Simulation summary

ordered Ge0.25Si0.75 (P-4m2, #115)
functional: DFT-LDA
theoretical largest gap near E_F: 0.352 eV
theoretical E_LUMO − E_HOMO: 0.352 eV

HfTaNiSi2(010) slab (C2/m, #12), 3.8 Å film
functional: r²SCAN
vacuum work function: 4.44 eV

Ca2InGa3Al4 (P-4m2), neutral Ga vacancy (4-fold site), 40-atom cell
functional: DFT-LDA
near-Fermi-level density of states (DOS, window half-width ≈ 0.4 eV): 0.305 states/eV per atom

ordered Hf0.5Ti0.5Ni, (11-20)-oriented slab, about 8 Å thick (on the ordered crystal's own axes)
functional: HSE
theoretical energy band gap: 0.00 eV

ordered CdSe0.5Te0.5 (Pmm2, #25), neutral Cd monovacancy (site 3 of 6), 24-atom cell, from the pure elements
functional: PET-OMat-S (machine-learned potential)
remark: doubtful: the cell, or its vacuum, may be too small for this result
E_form: 2.25 eV

Ti5VC3 (Cmmm, #65), neutral vanadium monovacancy, 36-atom cell
functional: r2SCAN+D3(BJ)-ATM
near-Fermi-level density of states (DOS, window half-width ≈ 0.4 eV): 0.677 states/eV per atom

Ir4Ni4Pd (I4/mmm, #139)
functional: r²SCAN
net spin moment: 0.56 μB/atom

perovskite YVO3 (Pnma, #62), substitutional P on the O site (5-fold site), 1 in 24
functional: GGA-PBEsol
substitutional energy: 6.24 eV

MgAg2SiS4 (I-42m, #121)
functional: r2SCAN+D3(BJ)
electron effective mass: 0.26 m0

In4Al4S7I (Cm, #8), far pair
functional: GGA-PBEsol
cell parameter a: 13.41 Å
length of lattice vector b: 12.02 Å
cell parameter along the c axis: 10.44 Å
minimum distance between the two iodine atoms: 6.010 Å

Na2Li2HfO4 (C2/m), (001) surface, 18.4 Å film
functional: r²SCAN
mean nearest-neighbour distance: 2.033 Å
slab thickness between the outermost nuclei: 16.78 Å
shortest interatomic distance: 1.856 Å

TiVO4(010) slab (Imm2, #44), 9.4 Å film
functional: HSEsol
theoretical energy band gap: 1.31 eV

Cd4ZnSeTe4(010) slab (Cm, #8), 6.7 Å film
functional: r2SCAN+D4
valence band maximum below the vacuum level: 5.57 eV

Nb3W5 (Im-3m), neutral C interstitial, 32-atom cell, W-rich
functional: r²SCAN
E_form: 0.49 eV

Fe4Zn3, (001)-oriented slab, about 10 Å thick ({100} on the underlying cubic axes), with Hg for the outermost Zn
functional: PBEsol+DMFT
theoretical energy band gap: 0.00 eV

SrMgPdSi2 (I-4m2, #119), neutral Pd on the Si site, 25-atom cell
functional: r²SCAN
near-Fermi-level density of states (DOS, window half-width ≈ 0.4 eV): 0.365 states/eV per atom